{"formula": "baddeleyite-type HfO2", "case": "complex formed by a S substitutional on O and a La substitutional on Hf (S_O–La_Hf), charge +1, on the O site with 3 Hf at 2.04 to 2.14 Å, atom: O with 2 Hf at 1.98 to 2.12 Å and 1 La at 2.24 Å, 2.2 Å from the defect", "xc": "HSE06 ΔSCF on r2SCAN geometries", "remark": "such values missed their lab check", "core-level O 1s binding-energy shift (relative to the same site in the perfect crystal) [eV]": -0.22, "core-level O 1s binding-energy shift (relative to the mean over O's sites in the perfect crystal) [eV]": -0.48}